Relaxed structures from a DFT study of interstitial Pt at the perfect 60° dislocation in Si (Fd-3m)

They can include metastable forms and reference structures, such as a clean host or a free molecule. Learned potentials proposed many of the starting structures, and made any amorphous part.

The defect in the dipole's cell (PtSi576, charge +2), relaxed in r2SCAN:
577
Lattice="18.2425 -18.9558 -1.0481 21.6862 18.9558 0.6063 0 0 15.3992" pbc="T T T"
Si 23.817 -0.404 -0.193
Si 25.961 0.436 -0.215
Si 17.605 -2.759 -0.065
Si 19.827 -16.2 0.013
Si 22.112 -15.402 0.023
Si 20.041 -6.723 0.046
Si 22.253 -5.927 0.044
Si 15.457 -3.597 0.002
Si 22.096 -3.561 -0.044
Si 24.311 -2.742 -0.028
Si 15.479 -15.435 0.065
Si 15.635 -13.084 0.137
Si 22.275 -13.033 0.072
Si 17.84 -12.253 0.088
Si 24.548 -12.27 0.111
Si 17.886 -9.892 0.106
Si 24.592 -9.875 0.106
Si 20.097 -9.088 0.079
Si 13.493 -6.835 0.143
Si 26.84 -6.65 0.117
Si 15.634 -5.95 0.081
Si 29.093 -3.306 0.099
Si 11.299 -3.174 0.138
Si 13.536 -9.153 0.173
Si 26.849 -9.076 0.165
Si 29.094 -5.761 0.176
Si 11.337 -9.884 0.345
Si 10.894 -0.926 0.329
Si 31.543 -2.637 0.351
Si 32.236 -0.328 0.447
Si 9.129 -6.14 0.481
Si 38.81 -0.424 0.519
Si 34.511 0.394 0.521
Si 6.916 -6.786 0.609
Si 9.147 -3.856 0.594
Si 34.946 2.73 0.73
Si 5.011 -2.744 0.764
Si 30.793 3.838 0.891
Si 33.022 6.767 0.879
Si 5.448 -0.408 0.973
Si 7.718 0.315 1.039
Si 1.157 0.411 0.978
Si 30.807 6.122 1.005
Si 29.048 0.904 1.142
Si 8.405 2.624 1.134
Si 28.597 9.865 1.142
Si 28.64 3.151 1.338
Si 10.843 3.293 1.342
Si 10.842 5.744 1.296
Si 26.44 6.812 1.34
Si 13.09 9.052 1.32
Si 26.399 9.13 1.312
Si 17.673 5.915 1.436
Si 24.294 5.934 1.396
Si 13.096 6.63 1.363
Si 19.886 6.709 1.435
Si 19.836 9.073 1.407
Si 15.345 9.86 1.379
Si 22.048 9.879 1.38
Si 22.102 12.238 1.403
Si 15.395 12.255 1.38
Si 17.67 13.02 1.419
Si 24.31 13.066 1.354
Si 24.483 15.417 1.434
Si 15.618 2.728 1.494
Si 22.307 2.745 1.541
Si 17.827 3.549 1.515
Si 24.461 3.581 1.469
Si 17.848 15.389 1.48
Si 20.134 16.188 1.485
Si 13.97 -0.452 1.67
Si 20.53 -0.412 1.718
Si 27.179 -0.299 1.734
Si 16.109 0.392 1.658
Si 22.711 0.402 1.725
Si 18.757 -15.401 1.946
Si 18.739 -3.569 1.869
Si 25.533 -3.501 1.931
Si 14.365 -2.802 1.919
Si 20.924 -2.761 1.854
Si 16.521 -16.238 1.971
Si 18.929 -13.04 2.003
Si 21.167 -12.24 1.996
Si 21.216 -9.871 2.004
Si 16.791 -9.1 2.034
Si 23.454 -9.082 2.02
Si 16.729 -6.745 2.007
Si 23.413 -6.702 1.98
Si 18.914 -5.93 1.96
Si 25.647 -5.886 2.015
Si 12.355 -3.908 2.047
Si 27.78 -2.613 1.959
Si 14.572 -12.265 2.067
Si 14.608 -9.928 2.095
Si 27.972 -9.921 2.109
Si 30.226 -6.619 2.13
Si 12.433 -6.189 2.12
Si 32.517 -5.879 2.249
Si 10.234 -9.164 2.305
Si 32.639 -3.493 2.295
Si 31.17 0.704 2.268
Si 10.228 -6.865 2.369
Si 34.993 -2.762 2.359
Si 35.509 -0.431 2.443
Si 37.778 0.379 2.458
Si 5.87 -5.964 2.554
Si 8.137 -2.947 2.551
Si 5.955 -3.64 2.659
Si 33.952 3.611 2.669
Si 10.85 -0.894 2.774
Si 31.749 2.93 2.76
Si 34.053 5.941 2.777
Si 2.205 -0.397 2.902
Si 4.489 0.407 2.938
Si 8.574 -0.664 2.96
Si 4.96 2.745 2.996
Si 29.715 6.824 2.978
Si 29.696 9.125 3.04
Si 7.303 3.468 3.06
Si 7.421 5.858 3.093
Si 27.551 6.037 3.247
Si 9.709 6.6 3.196
Si 11.961 9.902 3.219
Si 25.312 9.93 3.23
Si 12.148 2.627 3.321
Si 14.286 5.875 3.307
Si 16.519 6.694 3.348
Si 23.188 6.73 3.316
Si 16.48 9.075 3.316
Si 23.136 9.083 3.297
Si 18.72 9.86 3.331
Si 18.774 12.23 3.345
Si 25.351 12.257 3.266
Si 21.017 13.029 3.336
Si 25.557 2.796 3.411
Si 14.396 3.494 3.384
Si 21.173 3.555 3.445
Si 27.654 3.711 3.374
Si 21.004 5.915 3.365
Si 21.206 15.39 3.4
Si 23.449 16.22 3.378
Si 12.691 0.311 3.501
Si 18.987 2.748 3.459
Si 17.212 -0.421 3.623
Si 19.377 0.4 3.614
Si 23.914 -0.392 3.672
Si 26.084 0.487 3.661
Si 15.475 -3.601 3.843
Si 22.078 -3.558 3.798
Si 17.623 -2.765 3.784
Si 24.288 -2.745 3.813
Si 19.828 -16.197 3.861
Si 15.465 -15.434 3.901
Si 22.107 -15.395 3.87
Si 22.272 -13.029 3.92
Si 17.838 -12.255 3.935
Si 20.095 -9.089 3.926
Si 20.038 -6.723 3.89
Si 15.636 -5.956 3.936
Si 22.249 -5.926 3.887
Si 29.072 -3.313 3.938
Si 11.22 -2.993 3.853
Si 15.628 -13.08 3.974
Si 24.545 -12.267 3.957
Si 17.884 -9.893 3.953
Si 24.588 -9.875 3.954
Si 26.844 -9.078 4.013
Si 13.508 -6.875 4.048
Si 26.829 -6.654 3.963
Si 29.08 -5.764 4.02
Si 13.54 -9.185 4.051
Si 11.334 -9.908 4.199
Si 31.5 -2.636 4.204
Si 32.069 -0.305 4.212
Si 9.139 -6.094 4.319
Si 34.414 0.407 4.331
Si 9.14 -3.798 4.421
Si 38.824 -0.429 4.368
Si 6.926 -6.76 4.451
Si 5.031 -2.745 4.625
Si 34.923 2.733 4.564
Si 33.011 6.74 4.736
Si 1.147 0.417 4.818
Si 30.801 3.777 4.767
Si 5.547 -0.42 4.86
Si 30.798 6.074 4.867
Si 7.887 0.294 4.976
Si 8.437 2.629 4.994
Si 28.601 9.889 4.986
Si 10.847 5.748 5.149
Si 26.428 6.85 5.135
Si 26.396 9.161 5.133
Si 10.858 3.3 5.199
Si 24.29 5.951 5.236
Si 13.098 6.636 5.209
Si 13.087 9.059 5.163
Si 15.341 9.866 5.232
Si 22.05 9.877 5.229
Si 15.384 12.262 5.237
Si 24.315 13.063 5.213
Si 15.608 2.726 5.341
Si 28.723 2.958 5.331
Si 24.439 3.6 5.313
Si 17.671 5.909 5.286
Si 19.885 6.705 5.286
Si 19.837 9.072 5.256
Si 22.104 12.238 5.252
Si 17.664 13.02 5.271
Si 17.848 15.387 5.325
Si 24.492 15.418 5.287
Si 20.132 16.186 5.33
Si 22.294 2.751 5.383
Si 17.825 3.541 5.365
Si 13.839 -0.499 5.494
Si 20.534 -0.414 5.547
Si 16.007 0.378 5.494
Si 22.699 0.406 5.539
Si 18.741 -3.572 5.723
Si 20.922 -2.762 5.705
Si 27.701 -2.633 5.748
Si 27.226 -0.303 5.659
Si 16.513 -16.232 5.812
Si 18.754 -15.405 5.793
Si 21.163 -12.245 5.847
Si 23.395 -6.713 5.828
Si 18.923 -5.931 5.812
Si 12.286 -3.74 5.808
Si 25.478 -3.52 5.765
Si 14.373 -2.807 5.755
Si 18.924 -13.043 5.852
Si 14.591 -12.277 5.922
Si 21.209 -9.877 5.854
Si 16.797 -9.098 5.885
Si 23.445 -9.093 5.869
Si 16.739 -6.742 5.858
Si 12.386 -6.064 5.935
Si 25.626 -5.904 5.862
Si 14.625 -9.951 5.955
Si 27.968 -9.923 5.958
Si 30.214 -6.625 5.973
Si 10.239 -9.146 6.145
Si 32.504 -5.865 6.109
Si 32.64 -3.472 6.145
Si 10.22 -6.845 6.208
Si 34.997 -2.752 6.201
Si 31.389 0.641 6.237
Si 35.486 -0.413 6.252
Si 37.77 0.383 6.285
Si 5.886 -5.959 6.409
Si 8.193 -2.947 6.425
Si 29.103 0.85 6.41
Si 5.993 -3.63 6.521
Si 33.999 3.622 6.534
Si 31.811 2.93 6.637
Si 34.07 5.947 6.632
Si 2.184 -0.393 6.731
Si 4.449 0.418 6.746
Si 4.957 2.749 6.837
Si 29.708 6.845 6.817
Si 8.774 -0.722 6.917
Si 7.302 3.48 6.899
Si 7.417 5.865 6.937
Si 29.701 9.143 6.88
Si 9.707 6.603 7.044
Si 27.58 3.878 7.134
Si 27.505 6.161 7.063
Si 23.142 9.085 7.149
Si 11.959 9.899 7.065
Si 25.328 9.907 7.089
Si 25.368 12.245 7.12
Si 12.151 2.597 7.179
Si 25.541 2.822 7.238
Si 14.392 3.486 7.236
Si 14.281 5.871 7.157
Si 21.011 5.915 7.216
Si 16.516 6.687 7.196
Si 23.197 6.731 7.17
Si 16.48 9.068 7.161
Si 18.719 9.856 7.178
Si 18.776 12.225 7.189
Si 21.016 13.026 7.183
Si 21.208 15.386 7.239
Si 23.44 16.224 7.216
Si 18.991 2.748 7.31
Si 21.178 3.554 7.299
Si 17.212 -0.417 7.441
Si 12.752 0.285 7.422
Si 19.389 0.399 7.448
Si 23.797 -0.404 7.506
Si 25.916 0.487 7.46
Si 17.615 -2.76 7.63
Si 19.826 -16.203 7.71
Si 22.108 -15.409 7.722
Si 20.041 -6.722 7.746
Si 22.251 -5.927 7.744
Si 15.465 -3.597 7.699
Si 22.074 -3.561 7.653
Si 24.278 -2.744 7.675
Si 15.509 -15.41 7.765
Si 15.647 -13.066 7.837
Si 22.266 -13.043 7.771
Si 24.537 -12.287 7.81
Si 17.85 -12.244 7.788
Si 17.89 -9.886 7.805
Si 24.569 -9.9 7.806
Si 20.099 -9.086 7.779
Si 13.495 -6.836 7.843
Si 26.781 -6.712 7.81
Si 15.637 -5.95 7.781
Si 28.65 -3.475 7.753
Si 11.299 -3.174 7.838
Si 13.536 -9.154 7.873
Si 26.819 -9.117 7.865
Si 29.012 -5.848 7.859
Si 11.337 -9.886 8.044
Si 10.894 -0.926 8.028
Si 9.129 -6.14 8.18
Si 31.868 -2.519 8.166
Si 38.815 -0.423 8.214
Si 32.361 -0.226 8.169
Si 34.599 0.463 8.227
Si 6.915 -6.786 8.308
Si 9.147 -3.856 8.294
Si 34.985 2.778 8.436
Si 5.005 -2.743 8.459
Si 30.787 3.831 8.593
Si 33.02 6.764 8.579
Si 5.444 -0.408 8.67
Si 7.715 0.315 8.738
Si 1.159 0.41 8.674
Si 30.806 6.116 8.705
Si 29.047 0.87 8.849
Si 8.403 2.624 8.833
Si 28.598 9.865 8.841
Si 28.639 3.125 9.037
Si 10.843 3.294 9.04
Si 10.841 5.746 8.994
Si 26.44 6.812 9.037
Si 13.087 9.061 9.012
Si 26.399 9.131 9.011
Si 17.674 5.914 9.133
Si 24.291 5.94 9.098
Si 13.094 6.636 9.058
Si 19.887 6.709 9.133
Si 19.837 9.073 9.103
Si 15.345 9.86 9.075
Si 22.048 9.878 9.078
Si 22.102 12.238 9.099
Si 15.399 12.254 9.075
Si 17.675 13.021 9.115
Si 24.309 13.067 9.051
Si 24.475 15.419 9.125
Si 15.619 2.728 9.193
Si 22.303 2.748 9.241
Si 17.829 3.547 9.214
Si 24.454 3.589 9.173
Si 17.873 15.389 9.162
Si 20.15 16.188 9.173
Si 13.972 -0.452 9.37
Si 20.524 -0.412 9.421
Si 27.096 -0.233 9.398
Si 16.111 0.391 9.358
Si 22.702 0.405 9.427
Si 18.767 -15.4 9.648
Si 18.738 -3.568 9.573
Si 14.369 -2.802 9.617
Si 20.921 -2.76 9.563
Pt 29.945 -2.72 9.556
Si 27.522 -2.547 9.584
Si 16.536 -16.231 9.674
Si 18.93 -13.039 9.705
Si 21.166 -12.243 9.697
Si 21.21 -9.876 9.706
Si 16.793 -9.099 9.735
Si 23.445 -9.094 9.723
Si 16.731 -6.745 9.708
Si 23.398 -6.715 9.687
Si 18.915 -5.929 9.662
Si 25.634 -5.916 9.728
Si 12.358 -3.908 9.745
Si 25.406 -3.543 9.677
Si 14.575 -12.262 9.768
Si 14.609 -9.926 9.796
Si 27.973 -9.923 9.809
Si 30.225 -6.606 9.822
Si 12.433 -6.189 9.819
Si 32.539 -5.877 9.945
Si 10.235 -9.164 10.005
Si 32.848 -3.505 10.046
Si 31.18 0.699 9.973
Si 10.228 -6.865 10.068
Si 35.134 -2.757 10.092
Si 8.133 -2.946 10.25
Si 35.555 -0.413 10.153
Si 37.809 0.387 10.165
Si 5.869 -5.963 10.253
Si 5.949 -3.638 10.357
Si 33.952 3.617 10.373
Si 10.849 -0.893 10.472
Si 31.746 2.931 10.465
Si 34.053 5.945 10.48
Si 2.204 -0.396 10.603
Si 4.488 0.406 10.638
Si 8.572 -0.664 10.659
Si 4.958 2.744 10.697
Si 29.715 6.824 10.677
Si 29.696 9.126 10.739
Si 7.303 3.467 10.76
Si 7.42 5.856 10.793
Si 27.55 6.037 10.944
Si 9.71 6.599 10.897
Si 11.965 9.911 10.914
Si 25.31 9.932 10.928
Si 12.148 2.628 11.02
Si 14.285 5.878 11.004
Si 16.52 6.691 11.045
Si 23.188 6.729 11.021
Si 16.482 9.071 11.011
Si 23.136 9.084 10.998
Si 18.722 9.858 11.028
Si 18.781 12.228 11.04
Si 25.349 12.259 10.964
Si 21.022 13.029 11.034
Si 25.547 2.806 11.119
Si 14.395 3.496 11.082
Si 21.173 3.558 11.148
Si 27.649 3.711 11.064
Si 21.003 5.917 11.065
Si 21.213 15.39 11.097
Si 23.452 16.22 11.076
Si 12.69 0.311 11.2
Si 18.987 2.75 11.161
Si 17.212 -0.42 11.326
Si 19.377 0.402 11.319
Si 23.901 -0.392 11.377
Si 26.063 0.501 11.368
Si 15.475 -3.6 11.545
Si 22.053 -3.559 11.526
Si 17.623 -2.764 11.488
Si 19.832 -16.196 11.565
Si 15.472 -15.429 11.601
Si 22.11 -15.395 11.573
Si 22.273 -13.03 11.622
Si 17.84 -12.253 11.636
Si 20.095 -9.089 11.629
Si 20.037 -6.724 11.594
Si 15.636 -5.955 11.636
Si 22.247 -5.926 11.597
Si 11.22 -2.993 11.551
Si 24.252 -2.745 11.564
Si 15.631 -13.076 11.675
Si 24.545 -12.27 11.659
Si 17.884 -9.893 11.655
Si 24.588 -9.879 11.655
Si 26.845 -9.087 11.716
Si 13.508 -6.874 11.748
Si 26.832 -6.668 11.674
Si 29.098 -5.815 11.748
Si 29.128 -3.395 11.694
Si 13.541 -9.183 11.752
Si 11.335 -9.905 11.9
Si 31.602 -2.628 11.878
Si 32.106 -0.292 11.91
Si 9.138 -6.094 12.017
Si 34.438 0.419 12.033
Si 6.925 -6.759 12.15
Si 9.139 -3.797 12.118
Si 38.836 -0.426 12.08
Si 5.029 -2.745 12.326
Si 34.932 2.741 12.265
Si 33.013 6.744 12.438
Si 1.155 0.419 12.525
Si 30.802 3.786 12.467
Si 5.546 -0.42 12.561
Si 30.799 6.081 12.568
Si 7.886 0.294 12.676
Si 8.437 2.629 12.694
Si 28.6 9.889 12.685
Si 10.848 5.749 12.849
Si 26.426 6.852 12.832
Si 26.395 9.163 12.831
Si 10.858 3.301 12.899
Si 24.292 5.946 12.944
Si 13.098 6.638 12.908
Si 13.089 9.062 12.861
Si 15.348 9.856 12.929
Si 22.049 9.878 12.931
Si 15.401 12.246 12.927
Si 24.315 13.063 12.913
Si 15.607 2.728 13.041
Si 28.719 2.978 13.024
Si 24.444 3.593 13.031
Si 17.671 5.91 12.986
Si 19.885 6.706 12.987
Si 19.836 9.072 12.956
Si 22.104 12.239 12.953
Si 17.68 13.014 12.97
Si 24.49 15.418 12.99
Si 20.177 16.185 13.049
Si 22.295 2.753 13.087
Si 17.824 3.542 13.065
Si 17.918 15.376 13.059
Si 13.838 -0.498 13.193
Si 16.005 0.38 13.194
Si 22.702 0.41 13.247
Si 20.536 -0.412 13.255
Si 27.247 -0.311 13.344
Si 18.731 -3.572 13.434
Si 20.909 -2.761 13.425
Si 16.511 -16.233 13.515
Si 18.753 -15.404 13.496
Si 21.165 -12.242 13.548
Si 23.409 -6.706 13.532
Si 18.92 -5.931 13.515
Si 12.284 -3.739 13.506
Si 25.535 -3.51 13.479
Si 14.37 -2.806 13.455
Si 27.791 -2.626 13.503
Si 18.926 -13.042 13.554
Si 14.591 -12.277 13.623
Si 21.214 -9.873 13.555
Si 16.796 -9.098 13.586
Si 23.453 -9.086 13.571
Si 16.737 -6.743 13.559
Si 12.385 -6.063 13.634
Si 25.645 -5.893 13.571
Si 14.625 -9.951 13.656
Si 27.975 -9.922 13.661
Si 30.238 -6.643 13.695
Si 10.238 -9.145 13.845
Si 32.524 -5.882 13.792
Si 32.668 -3.493 13.842
Si 10.22 -6.844 13.907
Si 35.014 -2.758 13.902
Si 31.381 0.649 13.921
Si 35.481 -0.418 13.958
Si 37.765 0.384 13.993
Si 5.886 -5.959 14.11
Si 8.194 -2.947 14.124
Si 29.098 0.875 14.093
Si 5.993 -3.63 14.221
Si 33.998 3.623 14.233
Si 31.811 2.933 14.333
Si 34.071 5.948 14.334
Si 2.189 -0.392 14.438
Si 4.452 0.419 14.45
Si 4.96 2.75 14.54
Si 29.706 6.847 14.517
Si 8.774 -0.722 14.616
Si 7.304 3.482 14.601
Si 7.42 5.867 14.639
Si 29.699 9.146 14.58
Si 9.709 6.604 14.746
Si 27.577 3.886 14.832
Si 27.501 6.168 14.761
Si 23.141 9.086 14.85
Si 11.969 9.889 14.776
Si 25.328 9.907 14.789
Si 25.368 12.244 14.821
Si 12.15 2.597 14.879
Si 14.391 3.487 14.936
Si 14.281 5.871 14.857
Si 21.011 5.916 14.917
Si 16.516 6.686 14.898
Si 23.197 6.732 14.872
Si 16.481 9.066 14.864
Si 18.72 9.854 14.881
Si 18.778 12.222 14.895
Si 21.018 13.025 14.887
Si 23.45 16.224 14.929
Si 18.99 2.75 15.012
Si 25.56 2.788 14.95
Si 21.178 3.555 15.002
Si 21.223 15.384 14.963
Si 17.21 -0.415 15.141
Si 12.752 0.285 15.122
Si 19.388 0.402 15.15
